formula; space group; system; method; remark; result
Mg diffusing along the Σ11 (113)[11̄0] STGB of fcc Cu; -; -; r2SCAN; this method missed its lab check; "Ea along [11̄0], with any defect formation energy included 1.38 eV; Ea along [332̄], with any defect formation energy included 1.71 eV; activation energy in the easiest direction minus the bulk value -0.41 eV; activation enthalpy of s·δ·Dgb relative to volume diffusion, lowest-energy direction -0.65 eV"
niobium monophosphide (NbP); I4₁md; freestanding (100) thin film (t = 0.67 nm), 4 layers of atoms, upper face decorated with ordered fluorine adatoms at an areal density of 2.6 nm⁻²; r2SCAN; -; "geometry-optimised interlayer separation (layers 1 and 2 from the top) 1.548 Å; geometry-optimised interlayer separation (layers 2 and 3 from the top) 1.745 Å; geometry-optimised interlayer separation (layers 3 and 4 from the top) 1.549 Å"
initially bare α-Al2O3(0001), then modified (added HF: 0.7 per nm²); -; recoil ejection of F from the surface, outermost F atom with 1 F-Al bond to the surface, recoil along the outward surface normal, 1.37 nm² cell, 0 K; r²SCAN molecular dynamics; "not checked against measurements; the fragment may still share charge with the slab where its flight was stopped"; "threshold energy for recoil ejection 8.06 eV; threshold recoil energy normalized to the frozen-atom removal energy 1.10"
first transition state in the aqueous cleavage of the Hf-O bond of Hf(OH)3-OHf(OH)3 (a cluster model of HfO2) by acetic acid; -; "3 further explicit waters, etchant at 1 mol/L, a path on which the metal first binds the new group; at this point: Hf-O forms"; ωB97M-V/SMD//B3LYP-D4; -; Hf–O(leaving group) Wiberg bond index 0.52
alpha-quartz silicon(IV) oxide; P3₂21; interstitial Ir atom (Irᵢ), charge +2, spin 1/2, about C1 symmetry, nucleus: O with 2 Si at 1.61 to 1.62 Å, 3.5 Å from the atom with the most spin; r²SCAN on HSE06 geometries; in a test radical the isotropic part was over 25% off the all-electron value; "a_iso(¹⁷O) -2.12 MHz; ¹⁷O dipolar hyperfine coupling T (A∥ = a_iso + 2T) -1.18 MHz"
perovskite SrZrO3 with 1 La for Sr and 1 Na for Sr in 8 formula units; -; lowest arrangement found, stress-free, space group Pm, pseudocubic axes a ≤ b ≤ c, single domain at 0 K and fixed strain; r²SCAN+rVV10 with PBEsol's Born charges and ε∞; "not checked against measurements; the cell is polar, so this may be a frozen ferroelectric's response; its force constants are noisier than usual"; "ΔPa at E = 1 MV/cm (softer polarity) 2.95 μC/cm²; capacitive energy density at an a-axis electric field of 1 MV/cm with the softer polarity 1.45 J/cm³"
amorphous In-Ga mixed oxide with a molar In-to-Ga ratio of 3:1; -; "O atom (bonded to 3 In and 1 Ga; 3.22 Å from the defect) at interstitial H (charge -1; as a hydroxyl; nearest metals Ga at 2.3 Å, In at 2.4 Å, Ga at 2.6 Å, In at 2.6 Å and In at 3.4 Å)"; LAK on r²SCAN geometries; "such values missed their lab check; a learned potential made the glass; it may ionize in a larger cell; metals trap two of the electrons, and in HSE06 such forms are almost never as stable as charge +1; the sign means little, as η is near 1"; ¹⁷O quadrupolar coupling constant C_Q 1.76 MHz
zinc blende Al0.75Sc0.25N with Zn on 8.33% of the cation sites and Ti on 8.33% of the cation sites; -; stress-free, one quasi-random Al28Sc12Ti4Zn4N48 cell; r2SCAN; not checked against measurements; energy above the wurtzite phase 96.2 meV per formula unit